Calculated properties

Calculations on Cu$_6$AlGe (P4/mmm, #123) with HSE06 (remark: without LO-TO splitting) yield an ω$_{max}$(Γ) of 272 1/cm.
Calculations on Ti$_2$Fe$_7$ (Fmmm, #69) with PBEsol yield an E$_f$ of -0.17 eV/atom.
With PBEsol, we obtain for Ti$_2$Co$_3$Ga (R$\bar{3}$m, #166) a DOS near E$_F$ (about ±0.2 eV) of 0.989 states/eV per atom.
With HSE06, we obtain for β-silver gallium oxide (+0.5% biaxial strain in the (100) plane) an absorption edge at α = 10 μm⁻¹ of 3.611 eV, a 589 nm reflectivity of 15.72 %, a RI at 589 nm of 2.292, an extinction coefficient k at 589 nm of 0.203, a RI at 193 nm of 1.999 and an extinction coefficient k at 193 nm of 0.561.
With rVV10, we obtain for C$_6$H$_3$Cl$_3$ (C2/c, #15) (-2.4% biaxial strain in the (001) plane) (remark: doubtful) an electron band mass of 2.72 mₑ.
With rev-vdW-DF2, we obtain for VSn2PtS8 (P-3m1) (spins alternating (0001) planes) a volume of 20.6 A^3/atom.
Calculations on Zr$_2$CrAg (P4/mmm, #123) (+1% biaxial strain in the (001) plane) with r2SCAN yield a DOS near E$_F$ (about ±0.2 eV) of 0.943 states/eV per atom, an average Fermi velocity of 3.198 10⁵ m/s, a ΔE vs. the undeformed cell of 1.393 meV per atom and an average in-plane stress (σ$_{xx}$ + σ$_{yy}$)/2 (tensile > 0) of 0.896 GPa.
Calculations on calcium tungstate (CaWO$_4$) (I4$_1$/a, #88) with HSE06+BSE yield an E$_b$ (lowest direct exciton) of 1.419 eV, an energy of the first bright exciton of 4.480 eV and a refractive index at 589 nm including excitonic effects of 2.058. When it is measured, the refractive index is 1.92 (scheelite, at 589 nm, mean index).
With HSE06, we obtain for ThSi2-type yttrium disilicide a DOS near E$_F$ (about ±0.4 eV) of 0.355 states/eV per atom.
Calculations on Fe$_3$Co$_3$Cu$_4$ (P3m1, #156) with r2SCAN yield a volume of 11.4 A^3/atom.
Calculations on LaPtSn$_2$ (P2$_1$/m, #11) with SevenNet-0 (machine-learned potential) (remark: without LO-TO splitting) yield an ω$_{max}$(Γ) of 184 1/cm.
Calculations on Ag4Si2TeSe5 (Cm) with HSE06 yield a calculated E$_g$ (direct) of 0.830 eV.
Calculations on Pb$_7$SnSe$_8$ (Fm$\bar{3}$m, #225) with r2SCAN yield a crystallographic density D$_x$ of 7.816 g/cm^3, an average distance from each atom to its closest neighbor of 3.068 Å, a lattice parameter a of 12.32 Å and an average distance from the Se site to its 6 nearest neighbors of 3.080 Å.
Calculations on PtIrGeSi (Pm, #6) with r2SCAN yield a DOS near E$_F$ (about ±0.2 eV) of 0.139 states/eV per atom.
With PET-OMat-S (machine-learned potential), we obtain for DyAuPd$_4$ (F$\bar{4}$3m, #216) a polycrystalline longitudinal sound velocity of 4.021 km s⁻¹, a polycrystalline shear wave velocity of 1.999 km s⁻¹ and a Debye temperature from elastic wave velocities of 256.2 K.
Calculations on MnNiGe (P63/mmc) with HISS yield a net magnetization of 1.36 μ_B/atom.